DFT results

BiScSe3 (C2/m) by r2SCAN+rVV10 → density ρ 5.92 g/cc, energy relative to competing phases 58 meV per atom, energy of cohesion 4.12 eV/atom